Simulation summary

subsurface interstitial H under the ferromagnetic Ni(100) surface (H: 1.8 at./nm², strongest-binding site 2.15–4.3 Å deep) was studied in rev-vdW-DF2, where its height of H above the clean surface's top atoms equals -3.44 Å, its distance from H to the nearest Ni equals 1.78 Å, its Bader charge of H equals -0.17 e and its change in the slab's magnetic moment equals -0.5 μB.